- Ru(0001) surface with a 1/4 ML p(2×2) oxygen adlayer in hcp hollow sites, surface Ru atom (bonded to O and 9 Ru, and to Sn of the adsorbate; 1.1 Å below the adsorbate-free surface's top heavy atom; one of 2 alike) beside reacted Sn(NMe2)4 (split into C6H18N3Sn (on Ru) and C2H6N (on Ru)), surface concentration Γ = 0.99 nm⁻²: r2SCAN ΔSCF on r2SCAN+rVV10 geometries (remark: its lab check passed, but had no case like this; other products may be lower) core-level Ru 3d5/2 binding energy (from the Fermi level, calibrated to one measured line) 279.96 eV, core-level Ru 3d5/2 binding-energy shift (relative to the substrate's own line) -0.04 eV, initial-state part of the Ru 3d5/2 shift (relative to the substrate's own line) 0.00 eV, final-state (screening) part of the Ru 3d5/2 shift (relative to the substrate's own line) -0.04 eV